Computed values

BaCuSn3 [I4mm], -1% biaxial strain in the (100) plane
functional: DFT (PBEsol)
average volume per atom: 25.8 Å3/atom

NiCu$_{3}$Ag$_{2}$ [P$\bar{3}$m1, no. 164], +1% axial strain in the [0001] direction
functional: OFR2
average volume per atom: 13.2 Å3/atom

In$_{4}$NAs$_{2}$Sb [I$\bar{4}$, no. 82]
functional: M05-2X
calculated E$_{g}$: 1.91 eV

Th3As4 [R-3m]
functional: PET-OMat-S (machine-learned potential)
elastic stiffness coefficient c$_{44}$: 39.55 GPa
Hill-averaged Poisson ratio: 0.406
longitudinal sound velocity v$_{l}$ (polycrystalline): 3.170 km s⁻¹
transverse sound velocity v$_{t}$ of the polycrystalline aggregate: 1.258 km s⁻¹
θ$_{D}$ from elastic constants: 141.0 K

gamma′-trinickel aluminide, +2% strain along [001], no Poisson relaxation
functional: DFT (PBEsol)
frequency of the lowest Γ-point optical mode (negative values denote imaginary frequencies): 203.9 1/cm

chalcopyrite silver aluminium diselenide [I$\bar{4}$2d, no. 122], +2% axial strain in the [100] direction
functional: PET-OMAD-S (machine-learned potential)
strain-induced change in total energy: 0.916 meV atom⁻¹
uniaxial stress (+ tensile, − compressive): 0.648 GPa

Mo$_{6}$BGe$_{2}$ [P$\bar{3}$1m, no. 162]
functional: HISS
remark: doubtful: the cell and its end members may not have kept one structure
alloy formation enthalpy from the P$\bar{3}$1m parent compounds Mo$_{2}$Ge and Mo$_{2}$B: 18.59 meV atom⁻¹

Ti$_{2}$Ag$_{2}$InGa [P$\bar{6}$m2, no. 187]
functional: HSE06 hybrid DFT
calculated E$_{g}$: 0.00 eV